Simulation summary

With r²SCAN+rVV10, we obtain for orthorhombic perovskite CaHfS3 a calculated density of 4.92 g/cm^3, an E_compound − E_competing phases of 29 meV/atom and a cohesive energy of the solid of 5.68 eV per atom. With DFT (r2SCAN), we obtain for Sc2Te (P4/nmm, #129) a calculated density of 5.28 g/cm^3, an E_compound − E_competing phases of 34 meV/atom, a cohesive energy of the solid of 4.33 eV per atom and a total DOS at the Fermi energy of 0.54 per eV per atom.